* regular Si-O bond near the interface of SiO2 on relaxed Si0.25Ge0.75(001), 2.1 Å into the amorphous SiO2 from interface 1, total charge 0, reaction: among the atoms of Si-O + H2, a step that breaks Si-O and H-H and forms Si-H and O-H: HSE06 hybrid DFT (remark: one path at one site in one model; not checked against measurements) energy of the initial state relative to the neutral site alone and H2 in the gas 0.06 eV, energy of the final state relative to the neutral site alone and H2 in the gas 1.87 eV
* amorphous phase of In-Ga-Zn-O with 2:1:3 cation stoichiometry, O atom (bonded to 2 In and 2 Zn; 3.29 Å from the defect) at an O vacancy (charge 0; the missing O was bonded to 2 In and 2 Zn; nearest metals In at 1.6 Å, Zn at 1.8 Å, In at 2.3 Å, Zn at 2.5 Å and Zn at 3.4 Å): r2SCAN meta-GGA (remark: not checked against measurements; a learned potential made the glass; with the core hole its sign may differ) initial-state O 1s binding-energy shift (relative to its element's mean in the defect-free film) -0.09 eV, initial-state O 1s binding-energy shift (relative to the same atom without the defect) -0.09 eV
* a-GaZnO (Ga:Zn = 1:1), O atom (bonded to 1 Ga and 3 Zn; 3.82 Å from the defect) at an O vacancy holding one H (charge -1; as H on metal; the missing O was bonded to 2 Ga and 1 Zn; nearest metals Zn at 1.7 Å, Ga at 1.7 Å, Ga at 2.1 Å, Zn at 3.4 Å and Ga at 3.5 Å): r2SCAN meta-GGA (remark: not checked against measurements; a learned potential made the glass; metals trap two of the electrons; without the cell's charged background, about 0.2 eV higher per unit of positive charge; with the core hole its sign may differ) initial-state O 1s binding-energy shift (relative to its element's mean in the defect-free film) 0.47 eV, initial-state O 1s binding-energy shift (relative to the same atom without the defect) 0.14 eV
* a-InGaZnO₄, bare surface, band of the rock of CH3 bonded to Al (the 2nd highest in wavenumber of 4 such; one mode per cell) at the reacting site before the step AlMe2* → AlMe* + Me* (earlier: AlMe3 monomer dissociates at its bond to Me), lateral cell size 1.2 nm²: r2SCAN+rVV10 (remark: not checked against measurements; one small patch, and a learned potential made the glass) infrared intensity (per cell, field normal to the surface) 21 km/mol
* Mo(110)/a-SiO₂/Mo(110) stack with 1.8 extra O atoms per nm², O atom (bonded to 1 Si at 1.57 Å and 1 La at 2.24 Å with an angle of 120°; bonded to the added La; 3.5 Å into the amorphous SiO2 from the electrode's outer plane) at La on Si's site (3.9 Å into the amorphous SiO2 from the electrode's outer plane) in a stack: r2SCAN ΔSCF (remark: atoms' shifts narrowly missed their lab check; one small model of the interface; the stack has a lower, rebuilt form; includes a wider rearrangement of the stack; atoms move off their sites; the shift's zero is unsure by a few tenths of an eV) core-level O 1s binding-energy shift (relative to the mean line 3 to 5.5 Å from the metal in the amorphous SiO2 without the defect) -2.71 eV
* (CH₃)₃CNH₂ on Mo(110) with 3.6 preadsorbed N(CH₃)₂ per nm², simulation cell of 1.12 nm² in the surface plane: r2SCAN+rVV10//rev-vdW-DF2 (remark: the same calculation in rev-vdW-DF2 missed its lab check on clean surfaces; the layer rearranges into a higher form than its reference, and a lower one may exist) adsorption energy (negative if bound) -0.31 eV, change in adsorption energy from the clean surface (positive if weaker) 1.18 eV
* TaSi₂ (tantalum disilicide) (P6₂22), O trapped at a vacancy of Ta: r2SCAN+rVV10 on rescaled r2SCAN geometries (remark: not checked against measurements) log10 of the vacancies per host atom needed to trap half of the O (100 °C) -25.1, log10 of the vacancies per host atom needed to trap half of the O (400 °C) -14.2, log10 of the vacancies per host atom needed to trap half of the O (800 °C) -9.1
* hydroxylated α-Al₂O₃(11̄02) slab bearing 4.1 terminal and 4.1 bridged OH per square nanometer of surface, band of the rock of CH3 bonded to Si (mixed with the antisymmetric Si-C stretch of CH3 bonded to Si; the 2nd highest in wavenumber of 3 such; 2 modes per cell) at the reacting site after the step O-H* + SiMe3(NMe2) → O-SiMe3* + HNMe2, lateral cell size 1.2 nm²: GGA-PBEsol (remark: not checked against measurements; the product may have lower forms; rough, from few k-points) infrared intensity (per cell, summed over both in-plane directions) 88 km/mol
* O vacancy near the SiO₂/Al₀.₂₅Ga₀.₇₅N interface, polar faces of Al₀.₂₅Ga₀.₇₅N, amorphous SiO₂ on Al₀.₂₅Ga₀.₇₅N(0001) (metal polarity), interface 1, 4.4 Å into the SiO₂, Si coordination 2: TASK (remark: one site in one model; shallow levels aren't counted; includes a wider rearrangement of the stack) stable charge with the Fermi level at the VBM of Al0.25Ga0.75N 2 e, stable charge with the Fermi level at the CBM of Al0.25Ga0.75N 0.00 e
* isolated Pb atom on substrate-free 1T-PtSe₂ single layer with a cross-layer Se vacancy pair on nearest-neighbour top and bottom sites: rev-vdW-DF2 on r2SCAN+rVV10 geometries (remark: not checked against measurements; leaving the opening costs more) barrier to pass through the sheet from where it lands 1.34 eV
* antipolar orthorhombic (Pbca) Hf0.5Zr0.5O2 with La on 12.5% of the cation sites and Mo on 6.25% of the cation sites, stress-free, one quasi-random Hf13Zr13La4Mo2O64 cell: GGA-PBEsol (remark: not checked against measurements) shortest edge of the pseudocubic cell 5.094 Å, middle edge of the pseudocubic cell 5.132 Å, longest edge of the pseudocubic cell 5.290 Å
* amorphous phase of In-Ga-Zn-O with 10:1:1 cation stoichiometry, O atom (bonded to 4 In; 3.44 Å from the defect) at an O vacancy holding two H (charge +2; as one H on metal and a hydroxyl; the missing O was bonded to 3 In and 1 Ga; nearest metals Ga at 1.8 Å, In at 2.2 Å, In at 2.5 Å, In at 2.8 Å and In at 3.6 Å): HSE06 on r2SCAN geometries (remark: such values missed their lab check; a learned potential made the glass; includes a lasting rearrangement of the glass) quadrupole coupling C_Q of ¹⁷O -3.33 MHz